First-principles data

Calculations on the (110) facet of MoGeSi [I4mm, #107] with r²SCAN yield a surface energy of 2.07 J/m².

Calculations on chalcopyrite cadmium tin arsenide with HSE06 with spin-orbit coupling where it matters, averaged at 300 K, over all directions yield a mean hole mass in HSE06 of 0.35 mₑ. In the lab, it shows a hole mass of 0.027 m_e (density-of-states, second valence band, transport).